With HSE06//r²SCAN+rVV10, we obtain for the removal of one surface atom as GaBr3(g) on GaN(10$\bar{1}$0), bare before modification, with each of 3.0 N per nm² replaced by 3 Br (surface area of 0.99 nm² per cell) (remark: not checked against measurements; a rebuilt layer, which a real surface needn't reach; an upper bound) a removal energy (at the easiest site found, with any ligands taken from the surface) of 1.83 eV. With harmonic transition-state theory on optB88-vdW//rev-vdW-DF2, we obtain for the reaction CH3CH2OH* → CH3CH2O* + H* on Ru(0001) precovered with 3.1 Me-amd per nm² (1.59 nm² cell, Me-amd: N,N'-dimethylacetamidinate) (remark: the same calculation in rev-vdW-DF2 missed its lab check on clean surfaces' barriers; any barrier to entering the layer is left out) a log10 of the reaction probability per collision from the gas (300 °C, if the layer doesn't block it) of -5.2. With HSE, we obtain for Ir$_{Hf}$ in monoclinic hafnium oxide (#14) (charge +2, spin 3/2, about C1 symmetry, nucleus: O with 1 Ir at 1.95 Å and 3 Hf at 2.28 to 2.57 Å, 1.95 Å from the atom with the most spin) (remark: the ground state is unsure) an isotropic ¹⁷O hyperfine coupling a of -6.79 MHz, an axial ¹⁷O hyperfine coupling b (A∥ = a + 2b) of 6.55 MHz, a quadrupole coupling eQVzz/h of ¹⁷O of -4.66 MHz, a field-gradient asymmetry η of 0.48, a net spin on the atom (in its Voronoi cell) of 0.222 electrons and a net s spin on the atom (in its PAW sphere) of 0.004 electrons. With PBE0-D3(BJ)/SMD//B3LYP-D4, we obtain for the aqueous oxidation of the Ge-Ge bond of Ge(GeH3)3-GeH3 (a cluster model of germanium) by H2SO5 (3 further explicit waters, etchant at 1 mol/L, its parts already together, one-step oxidation) (remark: this method missed its lab check; the change with temperature is unreliable; ωB97M-V's barriers for Ge and SiGe are far above those from measured etch rates) a log10 of the Eyring rate per bond in s⁻¹ (80 °C, 1 mol/L of preassociated etchant) of -7.0 and a log10 of the Eyring rate per bond in s⁻¹ (130 °C, 1 mol/L of preassociated etchant) of -5.6. With PBEsol ΔSCF on r²SCAN+rVV10 geometries, we obtain for a surface O atom (bonded to H and 2 Zn; accepting an H bond from O; 0.1 Å above the adsorbate-free surface's top heavy atom) beside reacted iPrOH (split into C3H7O (on Zn) and H (on O)) on hydroxylated (0001) surface of wurtzite ZnO with 5.6 bridging OH groups per nm² (surface coverage 0.92 nm⁻²) (remark: the slab has an unscreened polarization field; the slab's own field lowers the top's lines by roughly 0.2 eV against the substrate's; other products may be lower) a core-level O 1s binding energy (from the vacuum level of the adsorbate-free surface, calibrated to one measured line) of 534.76 eV and a core-level O 1s binding-energy shift (relative to the substrate's own line) of 1.23 eV. Calculations on Mn$_{Hf}$ in hafnon (hafnium silicate) (charge +1, spin 2, about Cs symmetry, nucleus: O with 1 Si at 1.65 Å, 1 Mn at 1.90 Å and 1 Hf at 2.38 Å, 1.9 Å from the atom with the most spin) with DD-PBE0 on HSE06 geometries (remark: the ground state is unsure) yield an isotropic ¹⁷O hyperfine coupling a of 1.78 MHz, an axial ¹⁷O hyperfine coupling b (A∥ = a + 2b) of 2.70 MHz, a quadrupole coupling eQVzz/h of ¹⁷O of -5.53 MHz and a net spin on the atom (in its Voronoi cell) of -0.003 electrons. With DD-r²SCAN, we obtain for an In$_{Ge}$-P$_{Ge}$ pair in alpha-germanium (lowest formation energy configuration for each q) a relaxation volume (charge 0) of 6.5 Å³, a slope of the formation energy with tensile biaxial strain in the (001) plane (charge 0) of -39 meV/% and a slope of the formation energy with tensile strain under uniaxial stress along [110] (charge 0) of -19 meV/%. Calculations on a surface Ir atom (bonded to 9 Ir, and to Ir of the adsorbate; level with the adsorbate-free surface's top heavy atom; one of 2 alike) beside intact adsorbed (1,3-cyclohexadiene)(methylcyclopentadienyl)iridium on clean Ir(111) (surface coverage 0.98 nm⁻²) with r²SCAN on r²SCAN+rVV10 geometries (remark: partly dissociated, with a bond stretched by over 18%) yield a Bader charge of Ir (ground state) of -0.09 e and a range of the initial-state Ir 4f7/2 shifts over the like atoms (highest less lowest) of 0.06 eV. Calculations on TiO$_2$ in the rutile structure with Ti partially replaced by Be and Sb (1 and 2, respectively, in 16 formula units) (lowest-energy config. found, stress = 0, SG P1, ideal rutile axes, a ≤ b) with GGA-PBEsol (remark: not checked against measurements; the rutile cell is partly reconstructed; the rutile cell can't hold a distortion that may lower it; undoped rutile TiO2 comes out much too soft; includes local shifts around the defects) yield a mean polar displacement of Ti along a of 0.026 Å, a mean polar displacement of Ti along b of 0.020 Å and a mean polar displacement of Ti along c of 0.016 Å. Calculations on SiHCl3 adsorbed on Ni/Si-terminated NiSi(111) precovered with 0.6 iPr-dad per nm² (1.54 nm² cell, iPr-dad: 1,4-diisopropyl-1,4-diazabutadiene) with RPBE//rev-vdW-DF2 (remark: the same calculation in rev-vdW-DF2 missed its lab check on clean surfaces) yield an adsorption energy (negative if bound) of 0.16 eV. With r²SCAN+rVV10, we obtain for the etch step (*O)3SiH + HF(g) + H2O(g) → (*O)2SiHF + *OH + H2O(g) (HF breaking the Si-O back bond, with H2O as the proton's relay) on α-cristobalite SiO2(101) with 4.9 Si-H per nm² (1.63 nm² cell) (remark: not checked against measurements; a better way to the gas may need less) a desorption energy of the gaseous product of 0.55 eV. Calculations on a Ga atom (bonded to 4 O; to 5 O without the defect; 2.20 Å from the defect) at an O vacancy holding one H (charge -1; as H on metal; the missing O was bonded to 3 Ga; nearest metals Ga at 2.0 Å, Ga at 2.2 Å, Ga at 2.2 Å, Ga at 3.4 Å and In at 3.5 Å) in amorphous indium gallium oxide with an atomic In:Ga ratio of 1:5 with HSE06 on r²SCAN geometries (remark: such values missed their lab check; a learned potential made the glass; it may ionize in a larger cell; metals trap two of the electrons, and in HSE06 such forms are almost never as stable as charge +1; the sign means little, as η is near 1) yield a quadrupole coupling C_Q of ⁷¹Ga of 22.7 MHz. With r²SCAN, we obtain for Ru substituting for Al at the Σ7 (321)[-111] symmetric tilt grain boundary in CsCl-type NiAl (substituting for Al 1.1 Å from the boundary plane, one solute atom per 0.92 nm²) (remark: not checked against measurements) a segregation energy from a substitutional site in bulk NiAl (negative if bound) of -0.35 eV. With r²SCAN, we obtain for an O atom (of a hydroxyl; neighbours Ga at 1.96 Å (which has 6 O), Zn at 2.01 Å (4 O), Ga at 2.13 Å (5 O); H at 0.983 Å; 0.98 Å from the defect) at interstitial H (charge -1; as a hydroxyl; nearest metals Zn at 2.4 Å, Ga at 2.4 Å, Ga at 2.4 Å, Ga at 2.5 Å and Ga at 2.7 Å) in amorphous In-Ga-Zn oxide (In:Ga:Zn = 1:4:1) (remark: not checked against measurements; a learned potential made the glass; metals trap two of the electrons, and in HSE06 such forms are almost never as stable as charge +1; includes a lasting rearrangement of the glass; without the cell's charged background, about 0.2 eV higher per unit of positive charge; with the core hole its sign may differ) an initial-state O 1s binding-energy shift (relative to its element's mean in the defect-free film) of 0.17 eV and an initial-state O 1s binding-energy shift (relative to the same atom without the defect) of -0.58 eV. With PBEsol (partly with r²SCAN force constants) + T-matrix and Boltzmann transport, we obtain for Mg$_{In}$ in indium gallium zinc oxide (#160) (ordered host, 1×10²⁰ defects per cm³ in charge state +1, excluding free-carrier scattering) (remark: the same calculation in r2SCAN missed its lab check on dopants that give free carriers; the defect's scattering is probably a little low; the real, disordered material conducts heat much less well) a mean phonon-defect scattering rate (0.5 THz) of 0.083 ns⁻¹, a mean phonon-defect scattering rate (1 THz) of 1.5 ns⁻¹ and a mean phonon-defect scattering rate (1.5 THz) of 10 ns⁻¹. Calculations on InMe3 adsorbed on bare rutile GeO2(110) (coverage 0.93 per nm², reacted: split into InC2H6 (on O) and CH3 (on Ge), 1 In-C bond opened) with ωB97M-V//r²SCAN+rVV10 (remark: not checked against measurements; depends on the slab's thickness) yield a reactive adsorption energy from the gas (negative if exothermic) of -3.18 eV.